Simulation summary

PET-OMAD-S (machine-learned potential) predicts that Zr6Ta3Ir2Rh (space group Cmmm) (+1.5% biaxial strain in the (100) plane) has a lowest optical phonon at the zone centre (negative if imaginary) of 47.75 cm⁻¹. MACE-MPA-0 (machine-learned potential) predicts that ordered RbGaSi0.5Ge0.5 (space group #187) ((0001)-plane biaxial strain: +2%) has a lowest optical phonon at the zone centre (negative if imaginary) of 43.20 cm⁻¹. GGA-PBEsol gives TaNiSi (space group #216) (+2% biaxial strain in (001), no Poisson relaxation) a lowest optical phonon at the zone centre (negative if imaginary) of 217.6 cm⁻¹, a resistivity from phonons at 300 K (in the basal plane) of 65.86 μΩ cm, a resistivity from phonons at 300 K (along c) of 63.39 μΩ cm, an electron-phonon coupling constant λ of 1.024 and an electrons' mean free path at 300 K of 1.627 nm. GGA-PBEsol gives MgCd2HgTe4 (space group P-42m) a lowest optical phonon at the zone centre (negative if imaginary) of 24.63 cm⁻¹.